Calculations on HfTa3O8 (space group Pmmm) (-4.5% strain applied along the [010] axis) with DFT (PBEsol) yield a volume of 12 Å³/atom.